Computed values

We ran r2SCAN+D3(BJ)-ATM on LiScBaSSe2 in Cmcm (+2% isotropic strain within the (100) plane) and found that its strain energy is 6.304 meV per atom and its direction-averaged in-plane stress σ_ip (positive for tension) is 2.122 GPa.

When BaSiP2O8 in C2/m (at p = 1.5 GPa) is calculated with r2SCAN+D4, the computed band gap E_g is 6.37 eV.

We ran hybrid DFT (HSE06) on Cu2YSi in P63/mmc and found that its atomic volume is 16.7 Å³/atom.

We ran PET-OMAD-S (machine-learned potential) on Sc3Bi2Se in Immm and found that its G_VRH is 37.22 GPa, its Young's modulus E in the Hill approximation is 94.59 GPa, its isotropic Poisson ratio (VRH) is 0.271, its polycrystalline longitudinal sound velocity is 4.027 km s⁻¹, its polycrystalline transverse sound velocity is 2.258 km s⁻¹ and its Debye temperature Θ_D from the average sound velocity is 259.6 K.

When Rb4Sr4AsPBi2 in I4mm is calculated with GW (G0W0 from HSE06), the computed band gap E_g is 1.40 eV.

We ran DFT (r2SCAN) on Mo4ZrNb in F-43m and found that its E_f is -0.03 eV atom⁻¹.

We ran SevenNet-0 (machine-learned potential) on CuAgF6 in R-3 and found that its E_f is -1.14 eV atom⁻¹.

We ran SevenNet-0 (machine-learned potential) on ordered Hg0.75Zn0.25Te in R3m (remark: without LO-TO splitting) and found that its highest Γ-point phonon frequency is 152 cm-1.

We ran DFT (r2SCAN) on Zr6HfAl in P-6m2 and found that its E_f is -0.12 eV atom⁻¹.

We ran DFT-PBEsol on Al6PAs5 in P3m1 and found that its orientationally averaged effective hole mass (harmonic average) is 0.311 m_0, its G_VRH is 39.17 GPa, its Young's modulus E in the Hill approximation is 99.97 GPa, its elastic constant C11 is 132.3 GPa and its elastic constant C12 is 52.09 GPa.

When TaNbSiC3 in P3m1 (on the lattice of TaCrSiC3) is calculated with hybrid DFT (HSE06), the computed band gap E_g is 0.00 eV.

We ran hybrid DFT (HSE06) on NbZrC in P-62m (remark: doubtful: it includes the strain energy of another functional's geometry) and found that its E_f is -0.14 eV atom⁻¹.

When LaIrGa3 in I4mm is calculated with DFT (r2SCAN), the electronic DOS in a window of about ±0.2 eV centered on the Fermi energy is 0.553 states/eV per atom.

We ran PET-OMAD-S (machine-learned potential) on AlPdTe4 in C2/m (-1.6% isotropic strain within the (001) plane) and found that its lowest ω_opt(Γ) (< 0 if imaginary) is 52.86 cm-1.

We ran DFT (r2SCAN) on MgRu2ZnGa2 in P-3m1 and found that its crystal density is 8.359 g/cm3, its ⟨d_NN⟩ is 2.576 Å, its cell parameter a is 4.328 Å, its lattice parameter c is 5.281 Å and its ⟨d_NN⟩ (Ru site, 14-fold coordination) is 2.831 Å.

When Bi4Ga4CdS in R3m is calculated with MACE-MPA-0 (machine-learned potential) (remark: without LO-TO splitting), the highest Γ-point phonon frequency is 261 cm-1.

We ran hybrid DFT (HSE06) on YScSb2O8 in I-4m2 and found that its computed band gap E_g is 4.26 eV.

We ran RS-DDH on Al3As2Sb in P3m1 ((0001)-plane biaxial strain: +2%, cell clamped out of plane) and found that its computed band gap E_g is 1.10 eV.

We ran TASK on ordered AlP0.8Sb0.2 in Cm and found that its computed band gap E_g is 1.39 eV.

We ran HSE03 on Au3Zn in Cmmm (on the lattice of Au3Ag) and found that its computed band gap E_g is 0.00 eV.

We ran DFT-PBEsol on LiAg2Ga3O6 in C2/m and found that its atomic volume is 11.6 Å³/atom.

When AuAg2TeSe3Br in Cm is calculated with SCAN, the computed band gap E_g is 0.42 eV.

We ran DFT (r2SCAN) on RhSrKH6 in F-43m and found that its lowest ω_opt(Γ) (< 0 if imaginary) is 120.6 cm-1, its ε_∞ (isotropic average) is 3.393, its directionally averaged long-wavelength refractive index is 1.842 and its birefringence n_∥ − n_⊥ relative to the optic axis is 0.000.

When Au2Sc2SeS3 in Cm is calculated with DFT-PBEsol, the atomic volume is 23.6 Å³/atom.